* polar orthorhombic (Pca21) Hf0.5Zr0.5O2 with Ga on 6.25% of the cation sites and compensating vacancies on 1.56% of the O sites, (001) film at +1% biaxial strain, one quasi-random Hf15Zr15Ga2O63 cell, uniform polarization reversal through the tetragonal structure: r²SCAN+rVV10 (remark: the tetragonal structure is distorted) cell volume per cation at the saddle point 33.95 Å³, calculated bandgap energy (at the transition state) 4.04 eV
* a-InGaZnO$_4$ obtained at a quenching rate of 3 K ps⁻¹, Ga atom (bonded to 5 O; 3.64 Å from the defect) at an O vacancy (charge +2; the missing O was bonded to 2 In, 1 Ga and 1 Zn; nearest metals In at 2.3 Å, Zn at 2.4 Å, In at 2.4 Å, Ga at 2.7 Å and Zn at 3.2 Å): LAK on r²SCAN geometries (remark: such values missed their lab check; a learned potential made the glass; the sign means little, as η is near 1) C_Q(⁷¹Ga) -11.2 MHz
* hydroxyl-covered monoclinic ZrO$_2$($\bar{1}$11) with a bridging OH density of 4.5 × 10¹⁴ cm⁻², C atom (bonded to 3 H and C) of intact adsorbed EtSH, θ = 0.75 nm⁻²: PBEsol ΔSCF on r²SCAN+rVV10 geometries (remark: its lab check passed, but had no case like this; at best metastable, as a reacted form is lower) C 1s binding energy (referenced to the vacuum level of the adsorbate-free surface, calibrated to one measured line) 290.04 eV
* gaseous Co(SiCl3)(CO)3, name: tricarbonyl(trichlorosilyl)cobalt: ωB97M-V//ωB97X-D3(BJ) E(cation//cation) − E(cation//neutral) -0.84 eV, negative-ion energy change on relaxing from the neutral's geometry -1.72 eV